DFT results

HSE06 predicts that the complex formed by germanium replacing silicon and a nitrogen vacancy defect in β-Si3N4 [P63/m] (energetically preferred configuration in each charge state) (remark: the supercell may bias an open shell's anisotropy; its two charges lie on unlike sites or axes; a charge isn't stable at this strain; not checked against measurements) has a defect level E(+1/0) − Ev, (001) biaxial strain of +2% of 3.037 eV. HSE06 gives the complex formed by cadmium replacing gallium and sulfur replacing nitrogen in alpha-GaN (energetically preferred configuration in each charge state) (remark: it may have changed its form; not checked against measurements) a defect level E(+1/0) − Ev, (001) biaxial strain of +2% of 0.105 eV.